First-principles data

W (110), bare, full inhibitor layer of phenylphosphonic acid (bound by PhPO3H2 → PC6H6O3* + ½ H2), 1.48 nm² periodic slab, molecular surface concentration 2.0 nm⁻²; rev-vdW-DF2//r2SCAN+rVV10 (remark: r2SCAN+rVV10 missed its lab check on layers' densities and losses); mean reaction energy per molecule -4.73 eV; reaction energy for refilling the vacancy left by the most weakly bound molecule -4.44 eV
single-silanol-terminated (101) surface of α-cristobalite SiO₂ with a hydroxyl density of 4.9 nm⁻², etch step (*O)SiF3 + SF4(g) → *OSF3 + SiF4(g) (SF4 breaking the last Si-O back bond; once the site has reacted with 2 HF), periodic slab with a lateral area of 1.63 nm²; HSE06-D3(BJ)//r2SCAN+rVV10 with a ωB97M-V cluster correction (remark: not checked against measurements; a better way to the gas may need less); E_des of the gaseous product 0.27 eV
RhAl (Pm-3m), (211) surface; RPBE//rev-vdW-DF2 (remark: not checked against measurements); γ_surf 1.87 J m⁻²
YAl3N4 (Cm), interstitial C, an ordered alloy; r2SCAN with HSE06 band edges (remark: a lower state may be missing); maximum stable charge state, q_max 4 e; minimum stable charge q_min -2 e